Calculated properties

According to ωB97M-V//r²SCAN+rVV10, F₂ on partially silylated alpha-cristobalite SiO₂(101) with 2.4 OSiMe3 and 2.4 OH per nm² (coverage 0.61 per nm², reacted: split into F (on Si) and CH3F (with CH3 from the surface, unbound), 1 F-F bond opened) (remark: not checked against measurements; one of several forms of this termination; other products may be lower) has an energy change on reactive adsorption of the gas-phase molecule (negative if exothermic) of -6.71 eV.

At the HSE06-D3//r²SCAN+rVV10 level, Sn(NMe2)4 adsorbed on bare Si(100), with buckled dimers (p(2×2)) (coverage 0.85 per nm², reacted: split into SnC6H18N3 (on Si) and C2H6N (on Si), 1 Sn-N bond opened) (remark: the same calculation in r2SCAN+rVV10 missed its lab check; other products may be lower) shows an energy change on reactive adsorption of the gas-phase molecule (negative if exothermic) of -6.34 eV.

At the RPBE-D3//r²SCAN+rVV10 level, InMe3 adsorbed on Si0.5Ge0.5(100)-(2×1), with one H on each dimer atom (coverage 0.82 per nm², reacted: split into InCH3 (on Ge) and 2 × CH3 (on Si), 2 In-C bonds opened) (remark: not checked against measurements; one random arrangement of the alloy; other products may be lower) shows an energy change on reactive adsorption of the gas-phase molecule (negative if exothermic) of -0.75 eV.

At the HSE06-D3//r²SCAN+rVV10 level, AlMe2Cl adsorbed on bare monoclinic ZrO2(001) (coverage 0.93 per nm², reacted: split into AlC2H6 (on O) and Cl (on Zr), 1 Al-Cl bond opened) (remark: not checked against measurements; counts from the monomer, though the vapour can be largely dimers; the surface is metastable, as it has a lower form; other products may be lower) shows an energy change on reactive adsorption of the gas-phase molecule (negative if exothermic) of -4.28 eV.

According to rev-vdW-DF2, SiCl₄ adsorbate on the clean (110) surface of tungsten (coverage 0.88 per nm², reacted: split into SiCl (on W) and 3 × Cl (on W), 3 Si-Cl bonds opened) (remark: the same calculation in r2SCAN+rVV10 missed its lab check; other products may be lower) has an energy change on reactive adsorption of the gas-phase molecule (negative if exothermic) of -5.02 eV.

At the RPBE-D3//r²SCAN+rVV10 level, SiCl₂ adsorbed on hydroxylated monoclinic HfO₂(1̄11) with 2.3 × 10¹⁴ terminal and 2.3 × 10¹⁴ bridging OH per cm² (coverage 0.76 per nm², reacted: split into SiCl (on Hf and O) and Cl (on Hf), 1 Si-Cl bond opened) (remark: not checked against measurements; other products may be lower) shows an energy change on reactive adsorption of the gas-phase molecule (negative if exothermic) of -2.26 eV.

According to HSE06-D3//r²SCAN+rVV10, hexafluoroacetylacetone (enol) adsorbed on AlN(0001), with NH2 on three in four of the top Al atoms and NH3 on the rest (coverage 1.00 per nm², reacted: split into C5HO2F6 (unbound) and H (on N), 1 O-H bond opened) (remark: not checked against measurements; the slab has an unscreened polarization field; other products may be lower) has an energy change on reactive adsorption of the gas-phase molecule (negative if exothermic) of -1.22 eV.

At the RPBE-D3//r²SCAN+rVV10 level, amorphous Al₂O₃ with 7.2 F per nm², with adsorbed XeF₂ (coverage 0.90 per nm², reacted: split into Xe (unbound) and 2 × F (on Al), 2 Xe-F bonds opened) (remark: not checked against measurements; one small patch, and a learned potential made the glass; the surface is metastable, as it has a lower form; other products may be lower) shows an energy change on reactive adsorption of the gas-phase molecule (negative if exothermic) of -2.70 eV.

According to ωB97M-V//r²SCAN+rVV10, H₂O-adsorbed hydroxylated bixbyite Y₂O₃ (111) surface, 3.1 bridging OH groups/nm² (coverage 0.52 per nm², reacted: split into OH (on Y) and H (on O), 1 O-H bond opened) (remark: not checked against measurements; other products may be lower) has an energy change on reactive adsorption of the gas-phase molecule (negative if exothermic) of -1.11 eV.

At the r²SCAN+rVV10 level, SF₄ on a (2×2)-O overlayer at hcp hollows on Ru(0001), θ_O = 1/4 ML (coverage 0.99 per nm², reacted: split into SF3 (on Ru) and F (on Ru), 1 S-F bond opened) (remark: not checked against measurements; other products may be lower) shows an energy change on reactive adsorption of the gas-phase molecule (negative if exothermic) of -1.92 eV.

According to r²SCAN+rVV10, tricarbonyl(2,3-dimethylbutadiene)ruthenium adsorbed on bare RuAl(110) (coverage 1.00 per nm², reacted: split into RuC8H10O2 (on Al and Ru) and CO (on Ru), 1 Ru-C bond opened) (remark: this method missed its lab check; other products may be lower) has an energy change on reactive adsorption of the gas-phase molecule (negative if exothermic) of -4.64 eV.

According to vdW-DF2, Si2H6 adsorbed on Ir(111), with a quarter layer of O in fcc hollows (2×2) (coverage 0.98 per nm², reacted: split into SiOH (with O from the surface, on Ir), 4 × H (on Ir) and SiH (on Ir and O), 4 Si-H and 1 Si-Si bonds opened) (remark: not checked against measurements) has an energy change on reactive adsorption of the gas-phase molecule (negative if exothermic) of -4.11 eV.

According to vdW-DF2, SO2 adsorbed on bare Mo(110) (coverage 0.89 per nm², reacted: split into 2 × O (on Mo) and S (on Mo), 2 S-O bonds opened) (remark: the same calculation in r2SCAN+rVV10 missed its lab check; other products may be lower) has an energy change on reactive adsorption of the gas-phase molecule (negative if exothermic) of -7.99 eV.

According to RPBE-D3//r²SCAN+rVV10, SiCl₄ on GaN(101̄0) with full OH coverage of the top Ga atoms and full H coverage of the top N atoms (one per atom) (coverage 1.01 per nm², reacted: split into SiOHCl3 (with OH from the surface, unbound) and Cl (on Ga), 1 Si-Cl bond opened) (remark: not checked against measurements; other products may be lower) has an energy change on reactive adsorption of the gas-phase molecule (negative if exothermic) of -1.50 eV.

At the r²SCAN+rVV10 level, adsorbed H₂S on clean Pnma NiSi(010), with b the shortest cell edge (coverage 0.89 per nm², reacted: split into SH (on Si) and H (on Si), 1 S-H bond opened) (remark: not checked against measurements; the thin slab distorts; the surface is metastable, as it has a lower form; other products may be lower) shows an energy change on reactive adsorption of the gas-phase molecule (negative if exothermic) of -2.02 eV.

According to HSE06-D3//r²SCAN+rVV10, HCOOH/a-InGaZnO₄, clean amorphous surface (coverage 0.86 per nm², reacted: split into CHO2 (on In and Zn) and H (on O), 1 O-H bond opened) (remark: not checked against measurements; one small patch, and a learned potential made the glass; other products may be lower) has an energy change on reactive adsorption of the gas-phase molecule (negative if exothermic) of -2.23 eV.